{"compound": "Si(111) with a single hydrogen atom chemisorbed on each first-layer silicon atom", "system": "etch step (*Si)GeH2(OH) → *Si(OH) + GeH2(g) (GeH2 leaving), supercell cross-section 1.15 nm²", "method": "r2SCAN+rVV10", "remark": "the saddle covers only part of the step", "zero-point correction to the activation barrier [eV]": -0.04}